DFT results

With HSE06 hybrid DFT, we obtain for HfNbMnCo [F-43m, #216] a theoretical energy band gap of 0.00 eV. In experiments on undoped Bi2Fe4O9 (mullite-type, Pbam), the optical gap is 2.13 eV (powder, direct transition, calcined above 873 K, diffuse reflectance). Calculations on Cd at the Bi position (Cd(Bi)) in mullite-type Bi₂Fe₄O₉ (1 out of 4) with r²SCAN+rVV10 (remark: not the ground state) yield a theoretical largest eigenvalue gap in the neighborhood of the Fermi level of 0.498 eV and a theoretical gap between the highest occupied and lowest unoccupied levels of 0.000 eV. Calculations on Zn₂In₃ [P4/mbm, #127] with HSE06 hybrid DFT (remark: doubtful: it includes the strain energy of another functional's geometry) yield a heat of formation of 0.07 eV per atom. Calculations on the (11-20) surface of YNbN2 [P63/mmc] (6.3 Å film) with GGA-PBEsol yield an electron work function of 3.08 eV. With r2SCAN meta-GGA, we obtain for the (010) facet of ordered PbS₀.₇₅Se₀.₂₅ [P2₁/m, #11] (10.5 Å thin film) a theoretical energy band gap of 1.01 eV. With r²SCAN+rVV10, we obtain for the (10-11) facet of Pd₂Ni₃ [R-3m, #166] (4.5 Å thin film) (remark: doubtful: it includes the strain energy of another functional's geometry) a surface energy σ of 2.29 J m-2. Calculations on a neutral Zr vacancy defect (Vac(Zr)) (site 2 of 2) in Zr₄SnC₂Se [P-6m2, #187] (32-atom cell, chemical potentials of the pure elements) with HSE06 hybrid DFT (remark: doubtful: it includes the strain energy of another functional's geometry) yield a formation energy of 4.73 eV. Calculations on a neutral Co vacancy (14-fold site) in FeCoAl [P3m1] (36-atom cell, from the pure elements) with GGA-PBEsol yield a formation energy of 1.59 eV. With DFT-LDA, we obtain for Nb4Mn4Ni4Al3Ga [P-43m] a mean atomic volume of 12.6 Å³/atom. With r²SCAN+rVV10, we obtain for NaFeO6I [P312] a heat of formation of -1.09 eV per atom. With HSE06 hybrid DFT, we obtain for Co at the Ni position (Co(Ni)) (site 3 of 3) in WNi₇ [P-6m2, #187] (1 out of 21) a density of states within about 0.4 eV of the Fermi energy of 0.574 states/eV per atom. Calculations on a neutral N vacancy defect (Vac(N)) (site 1 of 2) in Zr₄AlN₃ [P6₃/mmc, #194] (48 atoms per supercell) with r²SCAN+SOC yield a density of states within about 0.4 eV of the Fermi energy of 0.294 states/eV per atom. Calculations on the (111) facet of L12 MnPd₃ (6.7 Å thin film) with HISS yield a net spin moment of 1.32 μB/atom. Calculations on P substituting for O in CoB2SnO6 [R-3] (1 in 18) with DFT-LDA yield a total magnetization of the cell of 7.909 Bohr magnetons and a maximum site-projected spin moment of 2.559 Bohr magnetons. Calculations on the (010) facet of Ga₄NP₂As [Cm, #8] (3.7 Å thin film) with r2SCAN meta-GGA yield an average nearest-neighbor distance of 2.082 Å, a geometric slab thickness excluding atomic radii of 3.287 Å and a shortest interatomic distance d_min of 1.847 Å. Calculations on a 2D sheet of AsS₂ [C2, #5] (1 ML) with r²SCAN+D3(BJ)-ATM yield an IP of 5.91 eV. Calculations on the (100) facet of Ta₂NbMo₈ [C2/m, #12] (7.8 Å thin film) with r²SCAN+SOC (remark: doubtful: it includes the strain energy of another functional's geometry) yield a surface energy σ of 3.45 J m-2. Calculations on the (100) surface of SrCoSi [P4/nmm] (5.8 Å film) with HSEsol yield a theoretical energy band gap of 0.00 eV. Calculations on Ga at the Zn position (Ga(Zn)) in VIr₂Zn [P4/mmm, #123] (1 out of 8) with HSE12 yield a density of states within about 0.4 eV of the Fermi energy of 0.390 states/eV per atom. Calculations on the (100) surface of Zr4TiIn3 [I4/mmm] (8.7 Å film) with DFT-LDA yield a density of states within about 0.2 eV of the Fermi energy of 1.147 states/eV per atom. Calculations on CePdP [P6₃/mmc, #194] with PET-OMat-S (machine-learned potential) yield a mean atomic volume of 20.1 Å³/atom. With HSE06 hybrid DFT, we obtain for Hg₂B₂₃P₁₀As₁₀Sb₅ [C2, #5] (long dopant–dopant distance) (remark: doubtful: it includes the strain energy of another functional's geometry) an E_int of the pair (< 0 for attraction) of -0.753 eV. With SevenNet-0 (machine-learned potential), we obtain for KIrF6 [R-3m] a frequency of the lowest Γ-point optical mode (negative values denote imaginary frequencies) of -40.68 cm^-1. Calculations on the (101) facet of ScNi₂Cu₄ [I4/mmm, #139] (3.7 Å thin film) with HSE06 hybrid DFT yield an electron work function of 4.63 eV.